DFT results

YScGa (space group P4/nmm), (100) surface, 12.7 Å film | PBEsol | vacuum work function 3.10 eV
La2Pt3PdSn2 (11-20) (space group P3m1), 9.2 Å thick layer | AM05 | vacuum work function 3.36 eV
TiGa2 (0 0 1) (space group I4_1/amd), 18.1 Å thick layer | r2SCAN | vacuum work function 4.09 eV
Ni5Si (0 1 0) (space group Pmmn), 10.9 Å thick layer | HSE06 (remark: doubtful: the cells may be in different spin or electronic states, so their differences needn't come from the stated change) | vacuum work function 4.05 eV
Co4Cu (space group I4/m), (110) surface, 11.7 Å film | PBEsol | vacuum work function 4.45 eV
Mg2Zn3Al2, thin (010)-oriented layer, ~10 Å thick, indexed on the ordered crystal's axes, outermost Mg replaced by Ag | HSE06 (remark: doubtful) | vacuum work function 4.35 eV
BaAu3Si (11-20) (space group R3m), 16.9 Å thick layer | LDA (remark: doubtful: the cells may differ in a second way, such as a distortion that only some of them made, so their differences needn't come from the stated change) | vacuum work function 3.94 eV
TiVMo2N4 (11-20) (space group P-6m2), 7.0 Å thick layer | WC | vacuum work function 3.67 eV
Ta3Se4 (11-20) (space group P6_3/m), 10.0 Å thick layer | BLYP | vacuum work function 4.07 eV
Co2Se3 (space group R-3c), (0001) surface, 7.7 Å film | LDA | vacuum work function 5.27 eV
Zr3Au2In (1 0 1) (space group P4/mmm), 12.0 Å thick layer | PBEsol | vacuum work function 4.01 eV
VCrFeSi (1 1 0) (space group F-43m), 4.0 Å thick layer | r2SCAN+SOC (remark: doubtful) | vacuum work function 4.48 eV
Zr3Al2O (0 0 1) (space group P4_132), 7.3 Å thick layer | r2SCAN | vacuum work function 3.47 eV
ordered Hf0.25Zr0.5Ti0.25Te2 (space group P2/m), nanosheet, 2 ML | r2SCAN+SOC | vacuum work function 4.95 eV
Sr6Pt2Au (space group P-31m), (11-20) surface, 11.1 Å film | HISS | vacuum work function 2.61 eV
AlSn4, thin (001)-oriented layer, ≈13-Å-thick layer | r2SCAN | vacuum work function 4.34 eV
TaMoS4 (space group Pmma), nanosheet, 1 monolayer | LDA | vacuum work function 6.26 eV
BaAgCuSb2, (100) film, about 7 Å thick (on the ordered crystal's own axes), with Li for the outermost Cu | PBEsol | vacuum work function 3.83 eV
MgLaY, thin (100)-oriented layer, thickness ≈ 8 Å, In substituted for the outermost Mg | HSE06 (remark: doubtful: this k-mesh is coarse for a metal) | vacuum work function 3.35 eV
TaPtAl (1 1 0) (space group F-43m), 10.6 Å thick layer | rMS-RPBEl | vacuum work function 4.15 eV
NbRu2Fe (1 1 0) (space group P4/mmm), 11.0 Å thick layer | r2SCAN | vacuum work function 4.60 eV
MgYAl4 (1 0 0) (space group Immm), 6.7 Å thick layer | MS-B86bl | vacuum work function 4.01 eV
NiTi (0 0 1) (space group Pnma), 10.1 Å thick layer | r2SCAN+rVV10 | vacuum work function 3.81 eV
orthorhombic YFeO3 (space group Pnma), (001) surface, 10.3 Å film | PBEsol | vacuum work function 4.13 eV